crystal, symmetry, system, method, remark, result
zinc-blende CdS, F-43m, Te on S's site, DFT-r2SCAN, -, number of singly occupied orbitals in the +1 charge state 1; number of singly occupied orbitals in the 0 charge state 0.0
Pt(111) (clean surface), -, "N atom (bonded to 2 H and C) of intact adsorbed aniline, adsorbed at a surface density of 0.94 × 10¹⁴ per cm²", r2SCAN on r2SCAN+rVV10 geometries, -, "ground-state partial charge on N from Bader analysis -1.30 e; net Bader charge of the core-ionized nitrogen atom, core-hole charge included -1.32 e; screening electrons gained by the adsorbate with the core hole (Bader count, which overstates charge transfer) 0.67"
RhSi, Pnma, "interstitial S, most stable site, S next to 1 Si and 3 Rh, host Si displaced off the lattice sites", DFT-r2SCAN, -, Bader charge on S -0.78 e; S Bader volume 14.5 Å3
the gas-phase ligand exchange MoCp2Cl2 + AlCl3 → MoCpCl3 + AlCpCl2, -, -, PBE0-D3(BJ)//ωB97X-D3(BJ), not checked against measurements, ΔH of reaction at 298 K 88.1 kJ/mol
non-polar Pbcn phase of Hf0.5Zr0.5O2, -, "+3% biaxial strain relative to the polar phase's (011) plane, lowest-energy orientation for this phase, one Hf16Zr16O64 SQS cell", HSE06 on r2SCAN+rVV10 geometries, not checked against measurements, ΔE relative to the polar Pca2_1 film 3.7 meV per formula unit
amorphous HfSiO4 network, -, "reaction Si-O + CH3OH → Si-OCH3 + H-O of one molecule with one Si-O bond, at one typical 1.66 Å bond of the attacked SiO4 unit, leaving O shared by 1 Si and 2 Hf, its other bonds at 100° and 101° to this one", PBE0-D3(BJ) on r2SCAN+rVV10 geometries, "barely checked against measurements; a learned potential made the glass; probably about 0.2 eV too low, to judge by coupled cluster on molecules; the search is unsure in glasses with a metal; the highest of 2 saddles; a higher saddle may lie on the way", energy of the transition state with respect to the separated reactants (free molecule and glass) 1.70 eV
rutile titanium dioxide, -, "iron substituting for titanium (Fe_Ti), spin state with total moment 3 μB for defect charge +1 and 4 μB for defect charge 0", DFT-HSE06, "one charge is never the lowest (negative U); the spin is unsure; a lower electronic state was found; depends on the cell's size; the host also self-traps holes; from an extrapolated curve; such barriers missed their lab check, and real ones can be far lower", "Marcus-theory energy barrier to hole capture, initial charge 0 0.13 eV"
NH3-assisted hydrolysis of the Si–Si bond in the silicon cluster model Si(SiH3)2F-SiH3 in aqueous solution, -, "with 3 extra explicit water molecules and 1 M etchant, via an associative route", ωB97M-V/C-PCM//B3LYP-D4, this method missed its lab check, "ΔG‡(25 °C, largest rise from reactants or any earlier minimum) 52.0 kJ/mol; log₁₀(k_TST/s⁻¹) per bond (25 °C, [etchant] = 1 M) 3.7"
Mn at the Σ11 (113)[1-10] symmetric tilt grain boundary in bcc Mo, -, "substituting for Mo, 1.01 solute atoms per nm²", r2SCAN + Landauer transport, this method missed its lab check on pure metals' clean boundaries; what a magnetic solute adds depends strongly on the functional; the functionals differ on the solute's moment; may not be converged, change in specific resistance relative to the clean grain boundary 0.038 fΩ m²; AR 0.895 fΩ m²; mean electron reflectance 52.2 %; Landauer conductance per unit cross-sectional area 0.5829 ×10¹⁵ S/m²
the aqueous cleavage of the Ge-Ge bond of GeH2(GeH3)-GeH3 (a cluster model of germanium) by HF, -, "6 further explicit waters, etchant at 1 mol/L, direct path with no adduct", ωB97M-V/SMD//B3LYP-D4, this method missed its lab check; ωB97M-V's barriers for Ge and SiGe are far above those from measured etch rates, "gas-phase electronic contribution to the activation free energy at 25 °C 146.2 kJ/mol; solvation part of ΔG_act (continuum model, T = 25 °C) -35.8 kJ/mol; zero-point correction to the Gibbs free energy barrier at 25 °C -4.5 kJ/mol; ΔH_therm contribution to ΔG‡(25 °C) 4.0 kJ/mol; -TΔS term in the Gibbs free energy barrier at 25 °C 44.6 kJ/mol"
Cl_Se substitution with a neighbouring V_Se on the far side of free-standing 1L 2H-MoSe2, -, -, rev-vdW-DF2, such values missed their lab check, (0/+1) thermodynamic transition level above the valence band edge 0.49 eV; (0/+1) thermodynamic transition level below the conduction band edge 1.00 eV; (+1/0) charge transition level relative to the vacuum level -5.04 eV; (-1/0) thermodynamic transition level above the valence band edge 1.44 eV; (-1/0) thermodynamic transition level below the conduction band edge 0.05 eV; (0/-1) charge transition level relative to the vacuum level -4.09 eV
a-InZnO (In:Zn = 2:1), -, "In atom (bonded to 6 O; 3.90 Å from the defect) at interstitial H (charge -1; as H on metal; nearest metals In at 1.8 Å, In at 2.1 Å, In at 2.4 Å, Zn at 3.0 Å and Zn at 3.1 Å)", LAK on r2SCAN geometries, "such values missed their lab check, which had only other elements; a learned potential made the glass; usually not the lowest form at this charge; the sign means little, as η is near 1", indium-115 quadrupolar coupling C_Q -187 MHz